Calculated properties

[LAK on r²SCAN geometries] amorphous ternary oxide containing indium and gallium in a mole ratio of 1 to 5, O atom (neighbours Ga at 1.85 Å (which has 4 O), Ga at 1.85 Å (4 O), Ga at 1.97 Å (5 O); 2.5 Å from the defect) at an O vacancy (charge 0; the missing O was bonded to 3 Ga; nearest metals Ga at 1.5 Å, Ga at 2.0 Å, Ga at 2.1 Å, In at 3.5 Å and Ga at 3.7 Å) (remark: such values missed their lab check; a learned potential made the glass; the sign means little, as η is near 1): ¹⁷O quadrupole coupling constant (C_Q) = 5.38 MHz, η (EFG) = 0.97
[HSE06] Zr on Si's site near the interface of orthorhombic Hf0.5Zr0.5O2(100) on amorphous SiO2, 1.5 Å into the amorphous SiO2 from interface 1, at a site bonded to 4 O (remark: one site in one model; this method missed its lab check): vertical transition level ε_v(-1 → 0) above the orthorhombic Hf0.5Zr0.5O2 valence band maximum = 4.35 eV, Franck-Condon shift in the final state of the -1 → 0 charge transition = 1.01 eV, configuration coordinate displacement ΔQ for the 0/-1 transition = 2.6 amu^½ Å
[PW6B95-D3(BJ)//ωB97X-D3(BJ)] pre-reactive complex in the gas-phase insertion reaction of RuCl2(CO)3 with SiF2 to give Ru(SiClF2)Cl(CO)3, singlet state (remark: not checked against measurements): H(298 K) − ΣH(free reactants, 298 K) = -92.0 kJ/mol
[harmonic transition-state theory on RPBE//rev-vdW-DF2] bond-breaking step BH3* → BH2* + hydrogen adatom on molybdenum (321) with a preadsorbed N(CH3)2 density of 3.6 nm⁻², periodic surface cell of 1.11 square nanometres (remark: the layer rearranges into a higher form than its reference, and a lower one may exist): log10 of the reverse rate constant in s⁻¹ at 300 °C, per site at unit coverages = 8.2
[r²SCAN + one-dimensional multiphonon theory with HSE06 coupling] monoclinic HfO2, In-Lu pair (InHf–LuHf), total magnetic moment 1 μB for q = -1 and 0 μB for q = -2, metastable configuration at q = -1 (remark: one charge is never the lowest (negative U); the pair isn't bound at some charges; depends on the cell's size; the host also self-traps holes; from an extrapolated curve; near or past the s-wave limit, so it only shows fast capture; such values missed their lab check badly, and real capture can be far faster): direct NMP hole capture cross section, 300 K, charge state -2 = 4.6e-13 cm²
[RPBE//rev-vdW-DF2] dissociation step *CHCHCCHCHCHCC → *CHCCHCHCHCC + *CH on the (100) facet of Rh: activation barrier relative to the adsorbed reactant = 1.23 eV
[r²SCAN+rVV10//rev-vdW-DF2] Al(N(CH3)2)2 adsorbed on Al-terminated D023-ZrAl3(110) (remark: the same calculation in rev-vdW-DF2 missed its lab check): formation energy relative to Al(s), CH4(g), NH3(g) and H2(g) = 1.50 eV
[r2SCAN] amorphous In2O3 (a-In2O3), In atom (with a share of the trapped electrons; neighbours O at 2.15, 2.23, 2.26, 2.29 and 2.33 Å; nearest metal In at 3.05 Å; 2.22 Å from the defect) at an O vacancy holding one H (charge -1; as H on metal; the missing O was bonded to 4 In; nearest metals In at 1.9 Å, In at 2.2 Å, In at 2.4 Å, In at 2.4 Å and In at 3.4 Å) (remark: a learned potential made the glass; it may ionize in a larger cell; metals trap two of the electrons, and in HSE06 such forms are almost never as stable as charge +1; includes a lasting rearrangement of the glass): excess s-electron population in the atomic sphere over that of the same atom in the absence of the defect = 0.09
[rev-vdW-DF2 on r²SCAN+rVV10 geometries] amorphous Si36O75H6 cell representing SiO2 with one OH per six silicon atoms, reaction Si-O + CH3OH → Si-OCH3 + H-O of one molecule with one Si-O bond, for one 1.61 Å Si–O bond selected for low product energy, attacked Si coordinated by 4 O, leaving O by 2 Si, Si–O–Si angle 141° (remark: barely checked against measurements; the glass is a bond-switching model; probably about 0.2 eV too low, to judge by coupled cluster on molecules): ΔE‡ (relative to the separated gas molecule and glass) = 0.46 eV, E_TS − E(lowest state of the molecule beside the bond) = 0.74 eV
[HSE06] alpha-Al2O3 (R-3c), Ge on Al's site next to Zr on Al's site, charge -1, spin 1/2, about C3 symmetry, nucleus: O with 3 Al at 1.82 to 1.92 Å and 1 Ge at 2.00 Å, 2.0 Å from the atom with the most spin, mean of 3 alike: site-projected net spin of p character (PAW sphere) = 0.046 electrons
[r2SCAN] H interstitial in amorphous In-Ga-O (In:Ga = 2:1), hydroxyl form, q = +1, O bound to Ga/In at 1.90/2.08 Å, next-closest O to H 1.86 Å away (remark: a learned potential made the glass; this method's wavenumbers just missed their lab check): calculated harmonic O-H stretch frequency = 3303 cm-1, r(O–H) = 0.987 Å, Bader atomic charge of H = 0.63 e
[RPBE] supported Zn_2 cluster on bare RuO2(110), no chemical reaction with the support (remark: the same calculation in r2SCAN+rVV10 missed its lab check; the slab's magnetism may be an artefact): heaped or upright minus flat-lying energy difference = 1.31 eV
[r²SCAN+rVV10] amorphous SiO2 with 1.4 free OH per nm², reaction Si(acnac)* + Hacnac(g) → Si(acnac)2* + H* (on O) (acnac = 4-iminopent-2-en-2-olate) at a top Si atom (originally bonded to 4 O), in-plane supercell area: 1.45 nm2 (remark: not checked against measurements; a state may be metastable; another Si also takes a fifth neighbour, which the equation doesn't show; one patch of a glass that a learned potential made; the site is in a strained three-membered ring; the surface is metastable, as it has a lower form): ΔE of ligand uptake = -0.62 eV
[LDA on PBEsol geometries] Pt2Al3 (No. 164), anti-site disordering, long-range atomic order 0.00, ordered limit 1, random limit 0 (remark: the lattice partly rebuilt itself on relaxing; a cell changed shape, which a film might not allow; not fully relaxed): density of states at the Fermi level = 0.29 states/(eV atom), E − E_perfect per atom = 0.312 eV per atom
[r2SCAN] Cu on the Ir site at the coincidence interface between IrAl(110) and O-terminated α-quartz SiO2(0001), substitutional at the Ir site under greatest compression, 1.27 nm² per solute, 10:6 supercell matching, rotation 0°, in-plane strain in SiO2 of 1.4% and -0.6% (remark: not checked against measurements; an idealized interface, with no sites tried inside the SiO2; the partner has distorted; the host has moments that may be an artifact): segregation energy relative to a substitutional site in bulk IrAl (negative = favorable segregation) = -0.56 eV
[RPBE] molybdenum diffusion along the (11-21)[1-100] symmetric tilt grain boundary in hexagonal close-packed ruthenium (remark: the same calculation in r2SCAN missed its lab check): relative energy of substitutional Mo, referenced to the most stable Mo state there = 0.00 eV, energy of the Mo–vacancy complex on Ru sites above the most stable Mo configuration there = 1.67 eV
[HSE06] near-interface C_Si defect in SiO2/4H-SiC(11-20), d = 2.0 Å from interface 2 into a-SiO2, first shell 1 C / 3 O (remark: one site in one model; one charge is only metastable; includes a wider rearrangement of the stack; not converged with the cell's size; its depth differs with its charge; this method missed its lab check): trap energy E_T − E_V for the -1/-2 transition, with respect to the a-SiO2 valence band = 5.30 eV, (-1/-2) charge transition level below the CBM of amorphous SiO2 = 2.18 eV
[r²SCAN+rVV10//rev-vdW-DF2] H on PtSi(011) (b < a < c), Si-terminated and precovered with 7.6 F adatoms/nm², periodic surface cell of 1.58 square nanometres (remark: the same calculation in rev-vdW-DF2 missed its lab check on clean surfaces; the surface itself rearranges; the layer rearranges into a lower form than its reference; an adsorbed state may be short-lived; the layer has a lower arrangement that the search missed; may include a further rebuilding of the surface): E_form (ref. H2(g)) = -0.07 eV, weakening of adsorption relative to the clean surface (positive if weaker) = 0.74 eV
[r²SCAN+rVV10] uncovered (111) face of platinum, Cl atom (in Cl3Si; bonded to Si; one of 2 alike) of reacted SiHCl3 (split into Cl3Si (on Pt) and H (on Pt)), adsorption density 0.94 nm⁻² (remark: other products may be lower): Cl-Si bond distance = 2.05 Å, z coordinate relative to the highest non-hydrogen atom of the slab without adsorbate = 3.4 Å
[HSE06 on r²SCAN+rVV10 geometries] gadolinium-doped HfO2 in the polar Pca2_1 phase, Gd on 12.5% of cation sites with compensating V_O on 3.12% of O sites, (001) film, +2% biaxial strain, Hf28Gd4O62 SQS cell, homogeneous polarization switching via the tetragonal phase (remark: not checked against measurements; the tetragonal structure is distorted; the reversed state isn't stable): activation energy to reach the tetragonal phase = 31.1 meV per formula unit
[r²SCAN+rVV10//rev-vdW-DF2] reaction Co(iPr-amd)2(g) + 2 BH3(g) → Co(s) + 2 BH2N(C(CH3)(NCH(CH3)2))(CH(CH3)2)(g) + H2(g), iPr-amd: N,N'-diisopropylacetamidinate (remark: this method missed its lab check, putting depositions too far uphill): ΔE_el for the reaction = -4.17 eV, ΔG_rxn (200 °C, each gas at 1 bar) = -4.13 eV, ΔG_rxn (300 °C, each gas at 1 bar) = -4.13 eV, ΔG_rxn (400 °C, each gas at 1 bar) = -4.13 eV
[DD-PBE0 on HSE06 geometries] HfZrO4 (No. 7), N-Sc pair (NO–ScHf), polar orthorhombic phase, Hf and Zr in alternate (001) planes, charge +3, spin 1/2, on the O site with 2 Hf and 1 Zr at a mean 2.11 Å, about C1 symmetry, nucleus: Sc with 6 O at 1.96 to 2.25 Å and 1 N at 2.29 Å, part of the defect, 2.29 Å from the atom with the most spin (remark: transition-metal guests' couplings missed their lab check): ⁴⁵Sc isotropic hfc constant = -16.5 MHz, axial ⁴⁵Sc HFC parameter b (A_∥ = A_iso + 2b) = 3.26 MHz
[ωB97X-D3(BJ)] the gas-phase oxidative addition Ir(CH2CHCH2)(CO)2 + H2O → IrH(CH2CHCH2)(OH)(CO)2: Hirshfeld charge at the Ir center of the product = 0.19 e
[r²SCAN on HSE06 geometries] beta-Ga2O3, Li-Zr pair (LiGa–ZrGa), charge 0, spin 1/2, on the Ga site with 4 O at a mean 1.84 Å and the Ga site with 6 O at a mean 2.00 Å, about C1 symmetry, nucleus: Ga with 6 O at 1.92 to 2.07 Å, 2.0 Å from the atom with the most spin: integrated spin magnetization in the atom's Voronoi volume = -0.007 electrons
[r²SCAN on r²SCAN+rVV10 geometries] amorphous SiOCN with 11% H (modelled as Si40O40N18C10H14), reaction Si-C + HBr → Si-Br + H-C of one molecule with one Si-C bond, at one 2.03 Å bond picked for a low transition state, with the attacked Si bonded to 1 O, 1 N and 2 C, and the leaving C to 4 Si at angles of 99°, 115° and 116° to the bond (remark: the same calculation in r2SCAN+rVV10 missed its lab check on reaction energies; the glass is a bond-switching model): Δ_rE relative to the infinitely separated molecule and glass, negative if exoergic = 0.30 eV
[LDA] monolayer of SnS-type PbGeSe2 with Ge and Se in the top sublayer and Pb and Se in the bottom sublayer, containing an uncharged 180° domain wall, started on a row with a lower metal, two walls per 6 cells (remark: not checked against measurements; the wall may be at a saddle, and functionals differ widely): σ_DW (negative if stripe domains are more stable) = 33.73 meV/Å, maximum polar displacement within a domain as a fraction of the single-domain value = 1.04
[HSE06 on r²SCAN geometries] amorphous ternary oxide containing indium and zinc in a mole ratio of 1 to 1, Zn atom (bonded to 5 O; 3.96 Å from the defect) at interstitial H (charge -1; as H on metal; nearest metals Zn at 1.6 Å, Zn at 1.7 Å, In at 3.3 Å, Zn at 3.5 Å and In at 3.6 Å) (remark: such values missed their lab check; a learned potential made the glass; usually not the lowest form at this charge; the sign means little, as η is near 1): ⁶⁷Zn quadrupole coupling constant (C_Q) = -19.0 MHz
[BEEF-vdW on rescaled rev-vdW-DF2 geometries] atomic fluorine occupying a subsurface interstice of aluminum/ruthenium-terminated RuAl(110), least strongly bound atom of the F adlayer (5.3 nm⁻², 4 per cell), lowest-energy site at a depth of up to 2.15 Å, other adatoms remaining on the surface (remark: the same calculation in rev-vdW-DF2 missed its lab check on pure metals): energy with respect to surface-adsorbed F = 4.19 eV
[HSE06 on r²SCAN geometries] WS2, recoiling W atom, 2H polytype, bonded to 6 S, 150-atom cell at 0 K, at r2SCAN+rVV10's lattice, kicked about 3° off [-1010], 38° from pointing at a bonded neighbour, on a line that passes 1.5 Å from the S atom 1.9 Å ahead, one trajectory after a recoil of 32.6 eV (remark: not checked against measurements; may be off, as a trajectory didn't conserve energy well): maximum potential energy along the trajectory relative to the perfect crystal = 28.20 eV
[PBEsol] Mg_3 cluster on a 1T-HfS2 monolayer, most stable configuration found, no reaction with the surface (remark: the same calculation in r2SCAN+rVV10 missed its lab check): E_b = [n E_adatom/slab − E_cluster/slab − (n − 1) E_slab]/n = -0.23 eV, energy required to detach a single atom from the cluster onto the bare surface as an isolated adatom = -0.18 eV, energy per atom above the bulk-metal reference = 0.20 eV, cohesive energy per atom of the adsorbed cluster, including its bonding to the surface, vs. free atoms (positive = bound) = 1.52 eV
[RPBE//r²SCAN+rVV10] Ge(111) surface with each topmost Ge atom bonded to one H atom, etch step (*Ge)3Ge(OH) + H2O(g) → (*Ge)2Ge(OH)2 + *GeH (H2O breaking the Ge-Ge back bond), lateral cell size: 1.25 nm² (remark: not checked against measurements): ΔE_ads prior to reaction (< 0 when bound) = -0.10 eV, relative energy of the product (separated reactants = 0) = 1.17 eV
[r2SCAN] In substituting for Si, plus added H, near the SiO2/Si(001) interface in structural model 3, 3.4 angstroms inside the silicon from interface 1 (remark: one site in one model; the passivant doesn't stay bonded at the defect; its rebonding leaves an atom further out short of a bond; its depth differs with its charge; not checked against measurements): E_bind of H (isolated-atom reference, positive = stable against loss of the atom), same charge -1 with and without the atom = 1.02 eV